Calculated properties

## CdZr(BO3)2 (R-3)
r2SCAN+rVV10 results
magnetic moment per atom: 0.00 μB per atom

## K2I3Br (C2/m)
r2SCAN, of the electrons alone, at long wavelengths results
birefringence Δn: 0.523
index of refraction (n): 1.810

## CaMnZnP2 (P2_1/m)
DFT-r2SCAN results
magnetic moment per atom: 0.00 μB per atom

## Pa3Ni3Sn4 (I-43d)
DFT-r2SCAN results
magnetic moment per atom: 0.00 μB per atom

## NaLiCl2 (P4/mmm)
r2SCAN, of the electrons alone, at long wavelengths results
index of refraction (n): 1.605
birefringence Δn: 0.000

## ZrNb3C4 (P-3m1)
DFT-r2SCAN results
maximum phonon frequency ω_max at the Gamma point (no NAC): 693 cm⁻¹

## LiScAl2 (F-43m)
DFT-r2SCAN results
magnetic moment per atom: 0.00 μB per atom

## RhIrAl2 (Fm-3m)
PBEsol with the coupling to phonons results
electronic specific heat coefficient γ: 4.16 mJ/(mol K²)

## Ca5MgTi6O18 (Pmc2_1)
DFT-r2SCAN results
magnetic moment per atom: 0.00 μB per atom

## SbTeI (P3m1)
r2SCAN with spin-orbit coupling results
Rashba coupling strength αR at the bottom of the conduction band in r2SCAN: 2.57 eV Å
single-axis share of the spin texture at the conduction band minimum in r²SCAN: 50 %
overall proportion of CBM spin polarization along one axis from r2SCAN: 50 %
r2SCAN VBM valley splitting: 0.000 meV

## WI5Br (C2/m)
rev-vdW-DF2 results
calculated band gap: 0.00 eV

## Ta3CN (P3m1)
DFT-r2SCAN results
magnetic moment per atom: 0.00 μB per atom

## BaSn2(BO3)2 (P-3)
DFT-r2SCAN results
magnetic moment per atom: 0.00 μB per atom

## PtSnS (Pmn2_1)
DFT-r2SCAN results
crystal density: 9.49 g cm⁻³
formation energy ΔEcp relative to the most competing phases: 20 meV per atom
E_coh per atom: 4.61 eV atom⁻¹
experiment: PtSnS (orthorhombic): density = 10.06 g/cm³ (X-ray density)

## NaSn2Sb2 (R-3m)
r2SCAN+rVV10 results
magnetic moment per atom: 0.00 μB per atom

## CsHgScSe3 (Cmcm)
r2SCAN, of the electrons alone, at long wavelengths results
birefringence Δn: 0.637
index of refraction (n): 2.521